Simulation summary

With LAK, we obtain for Mo₂VS₃Se₃ in P3m1 a total magnetic moment per atom of 0.10 μB per atom. Calculations on NbTa₃O₁₀ in Pm with MACE-MPA-0+D3(BJ) (machine-learned potential) yield a cell volume per atom of 14.2 A^3/atom. Calculations on Ga₂InScO₆ in R3 ((0001) biaxial strain, ε = -1.5%) with DFT (r2SCAN) yield a calculated Eg^dir of 3.797 eV. With DFT-PBEsol, we obtain for In₂CaLi in F-43m a near-Fermi-level density of states (DOS, window half-width ≈ 0.2 eV) of 0.550 states/eV per atom and a ⟨vF⟩ of 5.865 10⁵ m/s.